First-principles data

compound; space group; case; theory; length of the most stretched B–B bond at 0% tensile strain [Å]; length of the most stretched B–B bond at 1% tensile strain [Å]; length of the most stretched B–B bond at 2.5% tensile strain [Å]; length of the most stretched B–B bond at 5% tensile strain [Å]; length of the most stretched B–B bond at 7.5% tensile strain [Å]; length of the most stretched B–B bond at 10% tensile strain [Å]
B2 Hf1; P6/mmm; AlB2-type phase, stretched in the [2-1-10] direction under uniaxial stress conditions; r2SCAN; 1.811; 1.825; 1.846; 1.883; 1.921; 1.961